At the PBE level, a neutral Te vacancy (next to 3 Bi and 3 Sn) in a sheet of SnBiSbTe4 (supercell size: 28 atoms) (remark: doubtful) shows an ionization energy of 4.49 eV. At the PBEsol level, a cubic CsKS(110) slab [F-43m] (thickness t = 5.5 Å) shows an ionization energy of 3.08 eV. According to MS2, a sheet of 1T-HfS2 [P-3m1] (4 layers) has an ionization energy of 6.55 eV. According to WC, a rhombohedral ordered AlAs0.5Sb0.5(11-20) slab [R3m] (thickness t = 6.3 Å) has an ionization energy of 5.03 eV.